Calculated properties

We ran HSE06 ΔSCF on a Ga atom (bonded to 1 F at 1.77 Å and 3 N at 1.93 to 1.96 Å; bonded to the added F; 0.8 Å into the GaN from the interface at the Ga face (0001) of GaN) at an O vacancy with added 2 F (charge 0; 0.9 Å into the amorphous SiO2 from the interface at the Ga face (0001) of GaN) in a stack of SiO2 on the polar planes of GaN (remark: atoms' shifts narrowly missed their lab check; one small model of the interface) and found that its Ga 2p core-level shift (CLS) referenced to the same atom in the defect-free cell is -0.77 eV. When a Ga atom (neighbours O at 1.85, 1.95, 1.97 and 2.22 Å; H at 1.57 Å; nearest metal Ga at 3.10 Å; 1.57 Å from the defect) at interstitial H (charge -1; as H on metal; nearest metals Ga at 1.6 Å, Zn at 2.4 Å, Ga at 2.8 Å, Zn at 2.9 Å and Ga at 3.0 Å) in amorphous In-Ga-Zn oxide (In:Ga:Zn = 1:4:1) is calculated with LAK ΔSCF on r²SCAN geometries (remark: not checked against measurements; a learned potential made the glass; usually not the lowest form at this charge; without the cell's charged background, about 0.2 eV higher per unit of positive charge), the gallium 2p core-level binding energy minus its mean value in the film without defects is -0.30 eV. We ran LAK ΔSCF on r²SCAN geometries on a Ga atom (with a share of the trapped electrons; neighbours O at 1.86, 1.91 and 1.93 Å; nearest metal Zn at 2.43 Å; 1.45 Å from the defect) at an O vacancy (charge 0; the missing O was bonded to 1 Ga and 2 Zn; nearest metals Ga at 1.4 Å, Zn at 1.5 Å, Zn at 1.8 Å, Ga at 3.3 Å and Ga at 3.4 Å) in amorphous Ga-Zn-O with Ga:Zn = 1:1 (remark: not checked against measurements; a learned potential made the glass) and found that its gallium 2p core-level binding energy minus its mean value in the film without defects is 0.00 eV. When a Ga atom (neighbours O at 1.86, 1.88, 1.91, 1.96 and 2.04 Å; nearest metal In at 2.99 Å; 1.99 Å from the defect) at an O vacancy (charge +2; the missing O was bonded to 2 In and 1 Ga; nearest metals Ga at 2.0 Å, In at 2.0 Å, In at 2.5 Å, In at 3.4 Å and In at 3.4 Å) in amorphous In-Ga-O with In:Ga = 2:1 is calculated with r²SCAN ΔSCF (remark: not checked against measurements; a learned potential made the glass; without the cell's charged background, about 0.2 eV higher per unit of positive charge), the gallium 2p core-level binding energy minus its mean value in the film without defects is -0.02 eV. When a Ga atom (with a share of the trapped electrons; neighbours O at 1.88, 1.89 and 1.92 Å; nearest metal Ga at 2.60 Å; 1.68 Å from the defect) at an O vacancy with one H 3.7 Å away (charge -1; as H on metal; the missing O was bonded to 1 In, 1 Ga and 2 Zn; the metals nearest to the vacant site are Ga at 1.2 Å, Ga at 1.7 Å, Ga at 2.8 Å, Zn at 3.0 Å and In at 3.3 Å) in a-InGaZnO4 obtained at a quenching rate of 3 K ps⁻¹ is calculated with LAK ΔSCF on r²SCAN geometries (remark: not checked against measurements; a learned potential made the glass; it may ionize in a larger cell; metals trap two of the electrons, and in HSE06 such forms are almost never as stable as charge +1; without the cell's charged background, about 0.2 eV higher per unit of positive charge), the gallium 2p core-level binding energy minus its mean value in the film without defects is -1.01 eV. When a Ga atom (with a share of the trapped electrons; neighbours O at 1.92, 1.93 and 1.99 Å; nearest metal Ga at 2.53 Å; 1.47 Å from the defect) at an O vacancy (charge 0; the missing O was bonded to 3 Ga; nearest metals Ga at 1.5 Å, Ga at 1.6 Å, Ga at 2.3 Å, Ga at 3.4 Å and Ga at 3.4 Å) in amorphous Ga-Zn-O with Ga:Zn = 5:1 is calculated with LAK ΔSCF on r²SCAN geometries (remark: not checked against measurements; a learned potential made the glass), the gallium 2p core-level binding energy minus its mean value in the film without defects is -0.48 eV. We ran LAK ΔSCF on r²SCAN geometries on a Ga atom (with a share of the trapped electrons; neighbours O at 1.88, 1.88 and 1.89 Å; nearest metal Ga at 2.39 Å; 1.35 Å from the defect) at an O vacancy (charge 0; the missing O was bonded to 3 Ga; nearest metals Ga at 1.4 Å, Ga at 1.9 Å, Ga at 2.7 Å, Zn at 3.2 Å and Ga at 3.5 Å) in amorphous Ga-Zn-O with Ga:Zn = 2:1 (remark: not checked against measurements; a learned potential made the glass) and found that its gallium 2p core-level binding energy minus its mean value in the film without defects is -0.73 eV. When a Ga atom (neighbours O at 1.93, 1.93, 1.95, 1.97 and 2.25 Å; H at 1.89 Å; nearest metal Ga at 2.97 Å; 1.89 Å from the defect) at interstitial H (charge -1; as H on metal; nearest metals Ga at 1.9 Å, In at 1.9 Å, Ga at 3.0 Å, Ga at 3.2 Å and Ga at 3.5 Å) in amorphous In-Ga oxide (In:Ga = 1:5) is calculated with LAK ΔSCF on r²SCAN geometries (remark: not checked against measurements; a learned potential made the glass; usually not the lowest form at this charge; without the cell's charged background, about 0.2 eV higher per unit of positive charge), the gallium 2p core-level binding energy minus its mean value in the film without defects is 0.09 eV. When a Ga atom (with a share of the trapped electrons; neighbours O at 1.87, 1.89 and 1.89 Å; nearest metal Ga at 2.41 Å; 3.21 Å from the defect) at interstitial H (charge -1; as a hydroxyl; nearest metals Ga at 2.4 Å, Ga at 2.6 Å, Ga at 2.6 Å, Ga at 2.7 Å and Ga at 2.8 Å) in amorphous Ga2O3 (a-Ga2O3) is calculated with r²SCAN ΔSCF (remark: not checked against measurements; a learned potential made the glass; metals trap two of the electrons; includes a lasting rearrangement of the glass; without the cell's charged background, about 0.2 eV higher per unit of positive charge), the gallium 2p core-level binding energy minus its mean value in the film without defects is -0.72 eV.